Simulation summary

| Crystal | Case | Theory | Remark | E_elec(products) − E_elec(reactants) [eV] | Gibbs free energy of reaction at 200 °C and 1 bar partial pressure of each gas [eV] | Gibbs free energy of reaction at 300 °C and 1 bar partial pressure of each gas [eV] | Gibbs free energy of reaction at 400 °C and 1 bar partial pressure of each gas [eV] |
|---|---|---|---|---|---|---|---|
| reaction Rh(hfac)(CO)2(g) + CH3CH(CH3)OH(g) → Rh(s) + 1/2 Hhfac(g) + CH3C(CH3)O(g) + CHF3(g) + 1/4 C2H4(g) + 3 CO(g) | Hhfac: hexafluoroacetylacetone (enol), hfac: hexafluoroacetylacetonate | r²SCAN+rVV10//rev-vdW-DF2 | this method missed its lab check, putting depositions too far uphill | 2.71 | -0.46 | -1.06 | -1.65 |
| reaction Mo((CH3)3CN)2Cl2(g) → Mo(s) + 2 CH3C(CH2)CH3(g) + Cl2(g) + H2(g) + N2(g) | - | optB88-vdW//rev-vdW-DF2 | this method missed its lab check, putting depositions too far uphill | 4.78 | 1.56 | 0.98 | 0.40 |
| reaction Co(acac)3(g) + Al(CH3)3(g) → CoAl(s) + 4 CH3CCH(g) + 6 CO(g) + 7 H2(g) | acac: acetylacetonate | rev-vdW-DF2 | this method missed its lab check, putting depositions too far uphill | 16.66 | 4.22 | 2.06 | -0.10 |
| reaction 1/2 [RuCl4]2(g) + 2 [AlH(CH3)2]2(g) → Ru(s) + 4 Al(CH3)2Cl(g) + 2 H2(g) | - | RPBE//rev-vdW-DF2 | this method missed its lab check, putting depositions too far uphill | -5.14 | -7.83 | -8.35 | -8.87 |